Simulation summary

Formula & System & Functional & Result \\
\hline
gaseous Co2(C8H12O)(CO)6 (C8H12O has SMILES C#CC1(O)CCCCC1) & from the crystal with space group P-1, 4 formula units per primitive cell & r2SCAN on an unrelaxed geometry taken from a crystal & energy of the S = 1 state relative to the S = 0 state 165 kJ/mol; energy of the S = 2 state relative to the S = 0 state 464 kJ/mol; energy of the S = 3 state relative to the S = 0 state 813 kJ/mol; energy of the S = 4 state relative to the S = 0 state 1182 kJ/mol; energy of the S = 5 state relative to the S = 0 state 1540 kJ/mol \\
gaseous Ti(C11H21Si2)(C5H4SiMe3)Cl2 (C11H21Si2 has SMILES C[Si](C)(C)c1cc[c-]([Si](C)(C)C)c1, C5H4SiMe3 has SMILES C[Si](C)(C)c1cc[cH-]c1) & from the crystal with space group P21/c, 4 formula units per primitive cell & r2SCAN on an unrelaxed geometry taken from a crystal & energy of the S = 1 state relative to the S = 0 state 201 kJ/mol \\
gaseous W(NtBu)2(py)2Cl2 & from the crystal with space group Pna21, 4 formula units per primitive cell & r2SCAN on an unrelaxed geometry taken from a crystal & energy of the S = 1 state relative to the S = 0 state 250 kJ/mol \\
gaseous Ni(C12H28NP2SeTe)2 (C12H28NP2SeTe has SMILES CC(C)P(=[Se])(N=P([Te-])(C(C)C)C(C)C)C(C)C) & from the crystal with space group P-1, 1 formula unit per primitive cell & r2SCAN on an unrelaxed geometry taken from a crystal & energy of the S = 1 state relative to the S = 0 state 63 kJ/mol \\